indium monosulfide, freestanding sheet | DFT (r2SCAN) | ionisation energy: 6.0 eV
CSiO4 (F-43m) | PBE+rVV10L | formation energy: -1.7 eV/atom
Ba₂BiO₆Ta (I4/m, #87) | DFT-LDA | formation energy: -2.9 eV/atom
Ga₇InS₄Se₄ (Cm, #8), -1% uniaxial strain along [010] | PBE+D3(BJ) | lattice parameter b: 3.670 Å | length of lattice vector c: 6.444 Å | density: 4.628 g cm⁻³ | mean nearest-neighbour distance: 2.403 Å | distance from selenium to the closest atom in its first coordination shell: 2.441 Å | first-shell Se bond distance (max.): 2.605 Å
Pb₃Si₂Sn₃ (Pmm2, #25), at 1 GPa | DFT (PBEsol) | first-shell Pb bond distance (max.): 2.940 Å | volume change: -2.207 %
N₄Nb₃Ta (P6̄m2, #187), +0.75% uniaxial strain along [0001] | DFT (PBEsol) | N(E) within ~0.2 eV of EF: 0.086 states/eV per atom | strain energy per atom: 1.343 meV/atom | uniaxial stress (+ tensile, − compressive): 5.641 GPa
ScAl3B2N6 (Cm) | DFT-LDA (remark: doubtful) | reciprocal of the direction-averaged inverse hole effective mass: 1.058 m₀
scandium niobate (P4̄m2, #115) | SCAN (remark: doubtful: it includes the strain energy of another functional's geometry) | formation energy: -3.2 eV/atom
CoIr₃Si₄ (Pm, #6) | DFT (PBE) | Ir-site bond length averaged over the 10 nearest neighbours: 2.652 Å
MoSe₂Te₂W (P6̄m2, #187) | DFT-LDA | electron effective mass m*: 0.65 m₀
CGeSi₂ (Cm, #8), -1% biaxial strain in the (001) plane | GFN1-xTB (tight binding) | volume: 19 Å³ per atom
P₂S₃Y₄ (P6̄m2, #187) | DFT-LDA | theoretical bandgap: 0.0 eV
titanium dioxide (P3₁21, #152), +1% uniaxial strain along [11-20] | AM05 (remark: doubtful) | reciprocal of the direction-averaged inverse hole effective mass: 1.658 m₀; vs observed: unstrained TiO2 (anatase, I41/amd): hole mass 0.8 m_e (298 K)
RuCo2Ag (P3m1) | DFT-LDA | theoretical bandgap: 0.0 eV
AlAs₂In₂N (Imm2, #44) | DFT (r2SCAN) | volume: 21 Å³ per atom
As₂In₈P₃Sb₃ (Pm, #6), -3% biaxial strain in the (100) plane | DFT (PBEsol) | volume: 28 Å³ per atom
As₂MgTl₂ (R3̄m, #166), on the lattice of MgAl2As2 | DFT (PBE) (remark: without LO-TO splitting) | highest-frequency Γ mode without LO–TO splitting: 272 cm⁻¹
Al₂AsP (R3m, #160), -3.6% biaxial strain in the (11-20) plane | PBE+D4 | strain energy per atom: 29.38 meV/atom | average in-plane stress (σxx + σyy)/2 (tensile > 0): -6.150 GPa
BaGeK₂O₄ (C2, #5), on the lattice of K2PbGeO4 | DFT (PBEsol) (remark: without LO-TO splitting) | highest-frequency Γ mode without LO–TO splitting: 701 cm⁻¹
clinoenstatite (magnesium metasilicate) (P2₁/c, #14), +1.6% biaxial strain in the (010) plane, other dimensions held | DFT (PBEsol) | electron effective mass m*: 0.42 m₀
C₄NbTa₃ (Cmmm, #65), -1% uniaxial strain along [010] | MACE-MPA-0 (machine-learned potential) | volume: 11 Å³ per atom
AlInN₂ (P3m1, #156), +2% biaxial strain in the (0001) plane, other dimensions held | DFT (PBE) | strain energy per atom: 10.91 meV/atom | average in-plane stress (σxx + σyy)/2 (tensile > 0): 6.398 GPa
As₂Dy₃Ni₂P₂ (C2/c, #15) | DFT (PBE) | lattice constant a: 11.60 Å | lattice parameter b: 9.491 Å | length of lattice vector c: 6.494 Å | angle β between the conventional lattice vectors a and c: 101.9 degrees
aluminum niobate (P4̄m2, #115) | DFT (r2SCAN) | theoretical minimum direct energy gap: 2.518 eV